Simulation summary

Q: What does rev-vdW-DF2 give for the reaction MoHCp(CO)3* → MoHCp(CO)2* + CO* on Mo(110) precovered with 9.1 NH per nm² (supercell area of 1.75 nm²) (remark: the layer has a lower arrangement that the search missed)?
A: The Mo-C distance in the transition state (breaking bond) is 2.96 Å, the magnitude of the transition state's imaginary frequency (rigid slab) is 151 cm-1, the net Bader charge on the adsorbate in the transition state is -2.47 e and the zero-point correction to the forward barrier is -0.01 eV.

Task: estimate the rev-vdW-DF2 result for the reaction MoH(Cp)* → MoH* + (Cp)* on Mo/Si-terminated tetragonal MoSi2(110) (remark: the saddle has no imaginary mode on a rigid slab).
Answer: Mo-C distance in the transition state (breaking bond) 3.25 Å, net Bader charge on the adsorbate in the transition state -0.69 e and zero-point correction to the forward barrier -0.07 eV